Calculated properties

LDA on r²SCAN+rVV10 geometries gives an isolated slab with 8 metal-atom layers built from bulk ferroelectric Pca21 ZrO2 in the (100) orientation (c as the polar axis, 2 O removed from each side per 26 Å² cell, 2 F added for every O removed) (remark: not checked against measurements) an E_surf (mean of both faces, relative to the crystal and free HF and H2O at 0 K) of -1.2 J/m^2, a relative energy (references: monoclinic P21/c bulk, free HF and free H2O, 0 K) of -193.5 meV per cation, an energy of the parent bulk crystal relative to the bulk monoclinic (P21/c) phase of 40.1 meV per cation, an energy of the exchange reaction between the bare film and HF, evolving H2O, per O replaced by 2 F (negative if exothermic) of -2.336 eV and a magnitude of the vacuum-level offset between the two faces of 0.00 eV.

r²SCAN on r²SCAN+rVV10 geometries predicts that a free-standing Hf0.5Zr0.5O2 slab (parent phase: monoclinic P21/c, orientation: (001), cation layers: 4) (Hf/Zr/Hf/Zr plane sequence, bare faces) (remark: not checked against measurements) has an E_surf (mean of both faces) of 1.6 J/m^2, an energy with respect to the bulk monoclinic (P21/c) phase of 682.0 meV per cation, an energy of the parent bulk crystal relative to the bulk monoclinic (P21/c) phase of 0.3 meV per cation and a magnitude of the vacuum-level offset between the two faces of 0.05 eV.

one-shot HSE06 on r²SCAN+rVV10 orbitals and geometries gives a free-standing HfO2 slab (parent phase: monoclinic P21/c, orientation: (001), cation layers: 8) (in-plane cell optimized, areas taken as A_0 (as cut), no surface passivation) (remark: not checked against measurements) an E_surf (mean of both faces) of 1.5 J/m^2 and an energy with respect to the bulk monoclinic (P21/c) phase of 300.4 meV per cation.